1. bare (110) face of RuAl, surface Ru atom (bonded to H, 6 Al and 4 Ru; level with the adsorbate-free surface's top heavy atom) beside reacted HCl (split into Cl (on Al and Ru) and H (on Ru)), 1.00 nm⁻² coverage: r²SCAN ΔSCF on r²SCAN+rVV10 geometries (remark: its lab check passed, but had no case like this; other products may be lower) ruthenium 3d5/2 core-electron binding energy shift (ΔCEBE) from the same level in the substrate -0.07 eV, initial-state contribution to the Ru 3d5/2 core-level shift relative to the substrate peak 0.04 eV, final-state contribution to the Ru 3d5/2 core-level shift relative to the substrate peak -0.11 eV